According to hybrid DFT (HSE06), Zn substituting for Mn in tau-MnAl [P4/mmm] (1 in 16) has a density of states within about 0.4 eV of the Fermi energy of 0.366 states/eV per atom, a spin polarization around the Fermi energy of -35.79 %, a total magnetic moment per cell of 54.38 Bohr magnetons and a maximum site-projected spin moment of 4.021 Bohr magnetons. According to hybrid DFT (HSE06), Fe substituting for Cu in Sc2Rh5CuB2 [P4/mbm] (1 in 4) has a density of states within about 0.4 eV of the Fermi energy of 0.308 states/eV per atom, a spin polarization around the Fermi energy of 3.89 %, a total magnetic moment per cell of 5.799 Bohr magnetons and a maximum site-projected spin moment of 3.703 Bohr magnetons. At the DFT (r2SCAN) level, Sb on the Nb site in 1T-niobium disulphide (1 of 9 replaced) shows a density of states within about 0.4 eV of the Fermi energy of 0.439 states/eV per atom. According to vdW-DF-cx, Cu on the Nb site in C15 Cr₂Nb (1 of 8 replaced) has a density of states within about 0.4 eV of the Fermi energy of 0.949 states/eV per atom. According to DFT (r2SCAN), a neutral vacant Al site (2-fold site) in Al₅Ru [#140] (24-atom simulation cell) has a density of states within about 0.4 eV of the Fermi energy of 0.451 states/eV per atom. According to OFR2, InBi (indium bismuthide) [#129] has a density of states within about 0.4 eV of the Fermi energy of 0.343 states/eV per atom. According to AM05, a neutral vacant Ta site in Hf₃N₄Ta [#25] (32-atom simulation cell) has a density of states within about 0.4 eV of the Fermi energy of 0.275 states/eV per atom. According to DFT (PBEsol), Ir₃O₈Sr₂ [#12] has a density of states within about 0.4 eV of the Fermi energy of 0.479 states/eV per atom, a spin polarization around the Fermi energy of -2.22 % and a maximum site-projected spin moment of 0.182 Bohr magnetons. At the DFT (PBEsol) level, a neutral Al-on-Ta antisite in Al₃C₃Hf₄Ta₂ [#15] (24-atom simulation cell) shows a density of states within about 0.4 eV of the Fermi energy of 0.347 states/eV per atom. At the r2SCAN+D3(BJ) level, a neutral Li-on-Re antisite in Li2ReO3 [R-3c] (48-atom cell) shows a density of states within about 0.4 eV of the Fermi energy of 0.166 states/eV per atom, a spin polarization around the Fermi energy of 25.29 %, a total magnetic moment per cell of 11.92 Bohr magnetons and a maximum site-projected spin moment of 1.751 Bohr magnetons. According to DFT (r2SCAN), La on the Ca site in Ba₃Ca [#12] (1 of 8 replaced) has a density of states within about 0.4 eV of the Fermi energy of 1.733 states/eV per atom. At the r2SCAN+D3(BJ)-ATM+SOC level, a neutral vacant Zn site (11-fold site) in AuIr₂Zn₄ [#65] (28-atom simulation cell) shows a density of states within about 0.4 eV of the Fermi energy of 0.377 states/eV per atom.